{"formula": "a shorted capacitor of wurtzite Al0.67Sc0.33N (0001) between Mo(110) electrodes", "case": "8 cation planes thick, ordered alloy with zigzag chains of the rarer cation, bcc Mo strained to fit the film, single domain, with Ti in place of the metal of the electrode's first plane at its top interface", "xc": "PBEsol on r²SCAN+rVV10 geometries", "remark": "not checked against measurements; an interface reacted; an energy is sensitive to the k-mesh", "excess energy of the P↑ state over the P↓ state [J/m^2]": 0.83}
{"formula": "(001)-oriented polar orthorhombic Hf0.5Zr0.5O2 (space group Pca2_1) between short-circuited titanium-terminated TiN(111) electrodes", "case": "8 cation planes thick, ordered alloy, rock-salt TiN strained to fit the film, abrupt single-domain model, polarization counted from cubic fluorite, with La in place of all the outermost cations and 1/2 O removed for each outermost cation at its top interface", "xc": "RPBE on r²SCAN+rVV10 geometries", "remark": "not checked against measurements", "excess energy of the P↑ state over the P↓ state [J/m^2]": -0.27}